First-principles data

Sn2O3 in R-3, rhombohedral by HSE06 => calculated band gap Eg 3.47 eV
Ga2SiTe in I-42d, tetragonal, (110)-oriented surface by band alignment in G0W0 (on r²SCAN's bands) => quasiparticle ionisation energy (IE) from G_0W_0 5.52 eV, EA (G0W0) 3.96 eV, CBM energy above the H⁺/H₂ redox level at pH 7 (G₀W₀) 0.07 eV, E(O2/H2O) − E_VBM (G0W0, pH 7) 0.27 eV, lower of the G0W0 driving forces for HER and OER on the most stable facet at pH 7 0.07 eV
V16YLu15O64 in I-4m2, tetragonal by r²SCAN => enthalpy of formation -3.25 eV/atom
Ga2Re in P6_222, hexagonal, without spin polarization by r²SCAN => enthalpy of formation -0.03 eV/atom